Simulation summary

A Ga atom (bonded to 5 O; to 4 O without the defect; 3.24 Å from the defect) at interstitial H (charge -1; as a hydroxyl; nearest metals Zn at 2.3 Å, In at 2.5 Å, In at 2.6 Å, In at 2.7 Å and In at 2.9 Å) in amorphous phase of InGaZnO$_4$ (270 K/ps quench) was studied in LAK on r2SCAN geometries (remark: such values missed their lab check; a learned potential made the glass; metals trap two of the electrons, and in HSE06 such forms are almost never as stable as charge +1), where its quadrupole coupling C_Q of ⁷¹Ga equals -23.3 MHz.
Within r²SCAN, a Ga atom (bonded to 4 O; 3.03 Å from the defect) at an O vacancy holding one H (charge +1; as H on metal; the missing O was bonded to 3 Ga; nearest metals Ga at 1.8 Å, Ga at 2.0 Å, Ga at 2.3 Å, Ga at 3.1 Å and Ga at 3.2 Å) in amorphous Ga2O3 (remark: such values missed their lab check; a learned potential made the glass) is found to have a quadrupole coupling C_Q of ⁷¹Ga of 12.5 MHz and a field-gradient asymmetry η of 0.64.
A Ga atom (bonded to 4 O; to 5 O without the defect; 2.52 Å from the defect) at interstitial H (charge +1; as a hydroxyl; nearest metals Ga at 2.5 Å, In at 2.7 Å, Ga at 2.8 Å, Zn at 2.8 Å and In at 2.9 Å) in amorphous In-Ga-Zn-O (In:Ga:Zn = 2:2:1) was studied in LAK on r2SCAN geometries (remark: such values missed their lab check; a learned potential made the glass), where its quadrupole coupling C_Q of ⁷¹Ga equals 16.2 MHz.